| formula | symmetry | system | functional | remark | result |
|---|---|---|---|---|---|
| polar orthorhombic ZrO2 | - | Rh-on-Zr substitution | DD-RSH-CAM | - | lowest stable defect charge state -5 e |
| ZnSe | F-43m | interstitial Cu at the perfect screw dislocation, Burgers vector 1/2⟨110⟩, line along ⟨110⟩, lowest core structure found, one defect per 16.0 Å of line | r2SCAN | this method missed its lab check in Si; the core shifts or is rebuilt, so it depends on the defects' spacing | binding energy to the dislocation in charge state +1 (positive = attractive) 1.00 eV |
| hydrolysis of the Si-H bond of SiH(GeH3)2-H (a cluster model of SiGe) by water assisted by NH3 in aqueous solution | - | 3 further explicit waters, etchant at 1 mol/L, associative path | ωB97M-V/C-PCM//B3LYP-D4 | this method missed its lab check; rough, as its top isn't a saddle | Gibbs free energy of activation ΔG‡ at 25 °C for the greatest climb from the reactants or any previously reached minimum 110.0 kJ/mol; log10 of the reaction rate per bond in 1/s from the Eyring equation at 25 °C with 1 M etchant -6.5 |
| single NbOI2-type layer of NbOFCl placed with F at the top and Cl at the bottom | - | relaxed from a polar start | r2SCAN | not checked against measurements; another form is lower than the polar one | cell length along the metal-oxygen chain axis 3.850 Å; cell length along the halogen-bridged axis 6.358 Å; thickness t between the top and bottom planes of atoms 3.50 Å; M–M bond alternation across the halogen bridges, long minus short 0.704 Å; in-plane polarization P_2D 133 pC/m; electrostatic potential difference (top vacuum minus bottom vacuum) -0.942 V |